{"compound": "Mo at the coincidence interface of Rh(111) with β-Si3N4(0001)", "system": "one solute atom per 1.56 nm², matched at 25:3 surface cells, rotated by 30°, Si3N4 strained by 2% and 2%", "method": "RPBE", "remark": "the same calculation in r2SCAN missed its lab check; an idealized interface, with no sites tried inside the Si3N4", "effect of solute on work of separation, per solute atom, Rice-Wang (positive = cohesion-enhancing, negative = embrittling), Rh-side fracture surface carrying the solute [eV]": -0.12}
{"compound": "O at the coincidence interface of Mo(110) with β-Si3N4(0001)", "system": "one solute atom per 1.05 nm², matched at 15:2 surface cells, rotated by 19.5°, Si3N4 strained by 3.6% and 1.5%", "method": "r2SCAN", "remark": "this method missed its lab check; an idealized interface, with no sites tried inside the Si3N4; the fracture surfaces are metastable; includes a transfer of charge that parted faces wouldn't have", "effect of solute on work of separation, per solute atom, Rice-Wang (positive = cohesion-enhancing, negative = embrittling), Si3N4-side fracture surface carrying the solute [eV]": 2.24, "W_sep(segregated) − W_sep(clean) per unit area, solute on the Si3N4 fracture surface [J/m²]": 0.34}
{"compound": "Co substitution for Mo at the (112)[1-10] symmetric tilt GB in C11b-type MoSi2", "system": "one segregated atom for every 0.82 nm² of boundary", "method": "RPBE", "remark": "not checked against measurements", "free-surface minus interface segregation energy per solute atom (Rice-Wang, negative = embrittling), with the solute at its as-cleaved surface site [eV]": -1.31}
{"compound": "As substituting for Si at the coincidence interface of tetragonal MoSi2(110) with β-Si3N4(0001)", "system": "1 solute per 0.53 nm², 3:1 surface unit cell match, twist angle 29.9°, Si3N4 strain 3.1% and 2.8%", "method": "r2SCAN", "remark": "this method missed its lab check; an idealized interface, with no sites tried inside the Si3N4; the fracture surfaces are metastable", "effect of solute on work of separation, per solute atom, Rice-Wang (positive = cohesion-enhancing, negative = embrittling), MoSi2-side fracture surface carrying the solute [eV]": 0.12, "W_sep(segregated) − W_sep(clean) per unit area, solute on the MoSi2 fracture surface [J/m²]": 0.04}
{"compound": "S on an interfacial Si site (coincidence interface, Si-terminated CoSi2(111) / Ru(0001))", "system": "one solute atom per 0.86 nm², with Ru strained 2% and 2% to fit a 7:13 surface-cell match at 5.2° rotation", "method": "PBEsol", "remark": "the same calculation in r2SCAN missed its lab check; an idealized interface, with no sites tried inside the Ru; the conductor would break within itself first", "effect of solute on work of separation, per solute atom, Rice-Wang (positive = cohesion-enhancing, negative = embrittling), Ru-side fracture surface carrying the solute [eV]": -1.65}
{"compound": "Sn at the coincidence interface of Cu(111) with O-terminated α-Al2O3(0001)", "system": "one solute atom per 0.72 nm², matched at 13:4 surface cells, rotated by 13.9°, Al2O3 strained by -4.2% and -4.2%", "method": "PBEsol", "remark": "the same calculation in r2SCAN missed its lab check; an idealized interface, with no sites tried inside the Al2O3; a lower, rearranged form isn't counted; the conductor would break within itself first; the fracture surfaces are metastable; the bare oxygen-rich face may have a lower form", "effect of solute on work of separation, per solute atom, Rice-Wang (positive = cohesion-enhancing, negative = embrittling), Cu-side fracture surface carrying the solute [eV]": -0.37}
{"compound": "S segregant at the Al-terminated Ir(111)/α-Al2O3(0001) coincidence interface", "system": "1 solute per 0.77 nm², 3:1 surface unit cell match, twist angle 30°, Al2O3 strain -1.1% and -1.1%", "method": "PBEsol", "remark": "the same calculation in r2SCAN missed its lab check; an idealized interface, with no sites tried inside the Al2O3; the cell's two interfaces act on each other across the thin layer", "effect of solute on work of separation, per solute atom, Rice-Wang (positive = cohesion-enhancing, negative = embrittling), Ir-side fracture surface carrying the solute [eV]": -3.28}
{"compound": "Ni-doped Rh Σ5 (310)[001] symmetric tilt grain boundary (fcc)", "system": "one segregated atom for every 0.91 nm² of boundary", "method": "RPBE", "remark": "only its sign in r2SCAN was checked against measurements", "Rice-Wang strengthening energy per solute atom (positive = strengthening, negative = embrittling), solute in its most stable site on either fracture surface [eV]": -0.17}
{"compound": "Mo at the Rh(111)/TiN(111) coincidence interface with Ti-terminated TiN", "system": "1 solute per 1.00 nm², 16:13 surface unit cell match, twist angle 13.9°, TiN strain -0.4% and -0.4%", "method": "r2SCAN", "remark": "this method missed its lab check; an idealized interface, with no sites tried inside the TiN; the conductor would break within itself first", "effect of solute on work of separation, per solute atom, Rice-Wang (positive = cohesion-enhancing, negative = embrittling), Rh-side fracture surface carrying the solute [eV]": -0.54, "change in work of separation per unit area (solute on the Rh fracture surface) [J/m²]": -0.09}
{"compound": "Mo at the coincidence-site interface formed by Ru(0001) and WC-structure TaN(0001) with Ta termination", "system": "1 solute per 1.01 nm², 16:13 surface unit cell match, twist angle 13.9°, TaN strain 2.2% and 2.2%", "method": "r2SCAN", "remark": "this method missed its lab check; an idealized interface, with no sites tried inside the TaN; the host has moments that may be an artifact; the conductor would break within itself first", "effect of solute on work of separation, per solute atom, Rice-Wang (positive = cohesion-enhancing, negative = embrittling), TaN-side fracture surface carrying the solute [eV]": 0.98, "W_sep(segregated) − W_sep(clean) per unit area, solute on the TaN fracture surface [J/m²]": 0.15}
{"compound": "As incorporated on the Si sublattice where C54-type TiSi2(001) coherently joins O-terminated low-quartz SiO2(0001)", "system": "solute coverage of one atom per 0.59 nm², surface unit cells matched 1:1, relative rotation 0.1°, -2.9% and -3.4% strain on SiO2, a < b < c setting", "method": "RPBE", "remark": "the same calculation in r2SCAN missed its lab check; an idealized interface, with no sites tried inside the SiO2; the conductor would break within itself first; the fracture surfaces are metastable; the bare oxygen-rich face may have a lower form", "effect of solute on work of separation, per solute atom, Rice-Wang (positive = cohesion-enhancing, negative = embrittling), TiSi2-side fracture surface carrying the solute [eV]": -0.59}
{"compound": "P_Al at the RhAl(110)/α-quartz SiO2(0001) coincidence interface with O-terminated SiO2", "system": "1 solute per 1.25 nm², 10:6 surface unit cell match, twist angle 0°, SiO2 strain 0.9% and -1.1%", "method": "r2SCAN", "remark": "this method missed its lab check; an idealized interface, with no sites tried inside the SiO2; the partner has distorted; the conductor would break within itself first; the fracture surfaces are metastable; the bare oxygen-rich face may have a lower form", "effect of solute on work of separation, per solute atom, Rice-Wang (positive = cohesion-enhancing, negative = embrittling), RhAl-side fracture surface carrying the solute [eV]": -1.86, "W_sep(segregated) − W_sep(clean) per unit area, solute on the RhAl fracture surface [J/m²]": -0.24}
{"compound": "Al at the coincidence interface of Cu(111) with Mo(110)", "system": "one solute atom per 1.11 nm², matched at 10:8 surface cells, rotated by 5.3°, Mo strained by 0.3% and -1.7%", "method": "r2SCAN", "remark": "this method missed its lab check; an idealized interface, with no sites tried inside the Mo; the conductor would break within itself first", "effect of solute on work of separation, per solute atom, Rice-Wang (positive = cohesion-enhancing, negative = embrittling), Cu-side fracture surface carrying the solute [eV]": 0.05, "change in work of separation per unit area (solute on the Cu fracture surface) [J/m²]": 0.01}
{"compound": "W substituting for Al at the (112)[1-10] symmetric tilt grain boundary in θ-CuAl2", "system": "one solute atom per 0.83 nm²", "method": "r2SCAN", "remark": "not checked against measurements; the fracture surfaces are metastable", "Rice-Wang strengthening energy per solute atom (positive = strengthening, negative = embrittling), solute in its most stable site on either fracture surface [eV]": 0.17, "ΔW_sep per unit area with the solute on its preferred fracture surface, at the most stable site [J/m²]": 0.03, "ΔE_seg,surf vs substitutional site in bulk CuAl2, most stable site on either fracture surface, negative if bound [eV]": -0.48}
{"compound": "Ru segregated at the Σ5 (210)[001] symmetric tilt grain boundary in bcc Mo", "system": "one segregated atom for every 0.89 nm² of boundary", "method": "RPBE", "remark": "only its sign in r2SCAN was checked against measurements; the fracture surfaces are metastable", "Rice-Wang strengthening energy per solute atom (positive = strengthening, negative = embrittling), solute in its most stable site on either fracture surface [eV]": -0.09}
{"compound": "S substituting for Al at the Σ3 (112)[1-10] symmetric tilt grain boundary in CsCl-type NiAl", "system": "one solute atom per 0.80 nm²", "method": "PBEsol", "remark": "not checked against measurements", "Rice-Wang strengthening energy per solute atom (positive = strengthening, negative = embrittling), solute in its most stable site on either fracture surface [eV]": -1.93}
{"compound": "interstitial C at the metastable form of the coincidence interface of C54 TiSi2(001) with N-terminated TiN(111)", "system": "solute coverage of one atom per 1.38 nm², surface unit cells matched 7:19, relative rotation 4.2°, -3.1% and -3.6% strain on TiN, a < b < c setting", "method": "PBEsol", "remark": "the same calculation in r2SCAN missed its lab check; an idealized interface, with no sites tried inside the TiN; the clean interface may be only metastable; the fracture surfaces are metastable; the conductor would break within itself first", "effect of solute on work of separation, per solute atom, Rice-Wang (positive = cohesion-enhancing, negative = embrittling), TiN-side fracture surface carrying the solute [eV]": -1.12}
{"compound": "Si-site W at the (011) twin boundary in the C54 phase of TiSi2", "system": "solute coverage of one atom per 1.13 nm², a < b < c setting", "method": "PBEsol", "remark": "not checked against measurements", "Rice-Wang strengthening energy per solute atom (positive = strengthening, negative = embrittling), solute in its most stable site on either fracture surface [eV]": -0.81}
{"compound": "P substituting for Rh at the Σ3 (112)[1-10] symmetric tilt grain boundary in CsCl-type RhAl", "system": "one solute atom per 0.87 nm²", "method": "r2SCAN", "remark": "not checked against measurements", "Rice-Wang strengthening energy per solute atom (positive = strengthening, negative = embrittling), solute in its most stable site on either fracture surface [eV]": -2.90, "ΔW_sep per unit area with the solute on its preferred fracture surface, at the most stable site [J/m²]": -0.53, "ΔE_seg,surf vs substitutional site in bulk RhAl, most stable site on either fracture surface, negative if bound [eV]": -4.24}
{"compound": "Ti substitution for Si at the (112)[1-10] symmetric tilt GB in C11b-type WSi2", "system": "one segregated atom for every 0.82 nm² of boundary", "method": "PBEsol", "remark": "not checked against measurements", "free-surface minus interface segregation energy per solute atom (Rice-Wang, negative = embrittling), with the solute at its as-cleaved surface site [eV]": 0.68}
{"compound": "interstitial F at the coincidence interface of Al-terminated θ-CuAl2(001) with TiN(001)", "system": "1 solute per 0.72 nm², 1:4 surface unit cell match, twist angle 0°, TiN strain 0.3% and 0.3%", "method": "RPBE", "remark": "the same calculation in r2SCAN missed its lab check; an idealized interface, with no sites tried inside the TiN", "effect of solute on work of separation, per solute atom, Rice-Wang (positive = cohesion-enhancing, negative = embrittling), TiN-side fracture surface carrying the solute [eV]": -0.62}
{"compound": "Ta impurity at the (11-23) symmetric tilt boundary with [1-100] tilt axis in hexagonal close-packed Ru", "system": "one segregated atom for every 0.83 nm² of boundary", "method": "r2SCAN", "remark": "only its sign was checked against measurements; the host has moments that may be an artifact", "Rice-Wang strengthening energy per solute atom (positive = strengthening, negative = embrittling), solute in its most stable site on either fracture surface [eV]": 0.30, "ΔW_sep per unit area with the solute on its preferred fracture surface, at the most stable site [J/m²]": 0.06}
{"compound": "Cl substituting for Ni at the metastable form of the coincidence interface of NiAl(110) with N-terminated wurtzite AlN(000-1)", "system": "1 solute per 0.93 nm², 8:11 surface unit cell match, twist angle 12.4°, AlN strain 3.7% and -2.7%", "method": "RPBE", "remark": "the same calculation in r2SCAN missed its lab check; an idealized interface, with no sites tried inside the AlN; the clean interface may be only metastable; the conductor would break within itself first; the fracture surfaces are metastable", "effect of solute on work of separation, per solute atom, Rice-Wang (positive = cohesion-enhancing, negative = embrittling), NiAl-side fracture surface carrying the solute [eV]": -2.94}
{"compound": "Mg at the coincidence-lattice interface between Cu(111) and Si-terminated 3C-SiC(111)", "system": "1 solute per 0.72 nm², 13:9 surface unit cell match, twist angle 13.9°, SiC strain -1.4% and -1.4%", "method": "PBEsol", "remark": "the same calculation in r2SCAN missed its lab check; an idealized interface, with no sites tried inside the SiC; the conductor would break within itself first; includes a transfer of charge that parted faces wouldn't have", "effect of solute on work of separation, per solute atom, Rice-Wang (positive = cohesion-enhancing, negative = embrittling), SiC-side fracture surface carrying the solute [eV]": -1.29}